crystal & space group & case & method & remark & largest spin moment on one atom [μB] \\
\hline
ZrNiGe & Pnma & - & PBE & - & 0.000 \\
FeO$_{3}$Sb & R3m & +4.5% strain along [1$\bar{1}$00], no Poisson relaxation & LAK & - & 4.220 \\
FeO$_{3}$RbSr & Cmce & - & r2SCAN & - & 3.860 \\
Ba3Mn2O7 & I4/mmm & - & PBE+U & - & 3.490 \\
Tl2Cr4O9 & P-3c1 & - & PBE+U & - & 2.980 \\
CaCu5-type LaNi$_{5}$ & P6/mmm & P = 16 GPa & WC & doubtful: the smearing may have much effect on the result & 0.000 \\
FeO$_{7}$Sr$_{3}$W & I4mm & - & TPSS & - & 3.514 \\
F$_{7}$KNi$_{2}$Zn & Imma & - & r2SCAN & - & 1.760 \\